Calculated properties

Compound, System, Method, Remark, Initial-state In 1s core-level shift (CLS) from the mean In binding energy in the defect-free film [eV], Initial-state ΔBE(In 1s) vs. the same atom without the defect [eV]
amorphous form of InGaZnO4, "In atom (bonded to 6 O; 2.68 Å from the defect) at interstitial H (charge -1; as a hydroxyl; nearest metals Ga at 2.5 Å, Ga at 2.7 Å, In at 2.7 Å, Zn at 2.7 Å and Ga at 2.8 Å)", r²SCAN, "not checked against measurements; a learned potential made the glass; it may ionize in a larger cell; metals trap two of the electrons, and in HSE06 such forms are almost never as stable as charge +1; includes a lasting rearrangement of the glass; without the cell's charged background, about 0.2 eV higher per unit of positive charge; with the core hole its sign may differ", -0.13, -0.01